Calculated properties

## TaNi$_{4}$Zn$_{3}$ (space group P4/mmm)
DFT (r2SCAN) results
reflectance (450 nm): 47 %
reflectance (550 nm): 57 %
reflectance (633 nm): 61 %
reflectance (650 nm): 62 %